In2AlGaO6 in R3 | SevenNet-0 (machine-learned potential) | bulk modulus: 156 GPa
bcc Al | PBE (remark: doubtful) | mean Fermi velocity ⟨vF⟩: 15.89 10⁵ m/s
SnMgN2 in P3m1, at 12 GPa | PBEsol | atomic volume: 13 A^3/atom
Mg2PBr in R3m | SevenNet-l3i5+D3(BJ) (machine-learned potential) | polycrystalline shear modulus in the Voigt-Reuss-Hill approximation: 9.75 GPa | E_VRH: 27.23 GPa | elastic stiffness constant C11: 74.04 GPa | elastic stiffness constant C12: 50.60 GPa | elastic stiffness constant C13: 22.79 GPa | elastic stiffness constant C33: 61.47 GPa
NbRuO4 in Cmmm | AM05 | net magnetic moment μ: 0.1 μ_B/atom
GaY3C in Pm-3m, on the lattice of Y3PbC | r2SCAN | mean NN distance: 2.657 Å | ⟨dNN⟩ (Ga site, 12-fold coordination): 3.470 Å
AlScO3 perovskite in Pnma, -1.2% biaxial strain in the (001) plane | PET-MAD-S 1.6 (machine-learned potential) | energy relative to the unstrained structure: 3.687 meV/atom | direction-averaged in-plane stress σip (positive for tension): -5.396 GPa
AlPtMo6 in Pm-3, -1.6% biaxial strain in the (110) plane | PBEsol | calculated density: 11.17 g/cm³ | mean NN distance: 2.495 Å | shortest Al nearest-neighbour distance: 2.720 Å | longest Al–X distance (X = first-shell neighbor): 2.779 Å | out-of-plane strain normal to (110): 1.418 %